{"compound": "Fe5CoGa2", "space_group": "Pbam, No. 55", "method": "r2SCAN with spin–orbit coupling", "Co orbital magnetic moment (spin quantization axis along c) [μB]": 0.077}
{"compound": "BaTiO3(100) [P4mm] on top of Ba2PdF6(100) [Cmce]", "method": "r2SCAN+rVV10", "work of separation (WoS) [J/m²]": 1.57, "interfacial dipole [eV]": 0.97}
{"compound": "pseudowollastonite-type BaGeO3", "space_group": "C2/c", "system": "Nd on Ba's site, site 8f at 0.09 0.24 0.5, in the growth that favours it most", "method": "r2SCAN with HSE06 band edges", "E_form (E_F at midgap) [eV]": -0.22}
{"compound": "PbHgMnCl6", "space_group": "P-31c, No. 163", "method": "r2SCAN+U+rVV10", "electric field gradient (EFG) V_zz at mercury nuclei [×10²¹ V/m²]": 2.48, "EFG asymmetry (Hg)": 0.00, "size of the Hg NMR quadrupolar coupling C_Q [MHz]": 23.2, "highest nuclear quadrupole resonance frequency of mercury [MHz]": 11.6}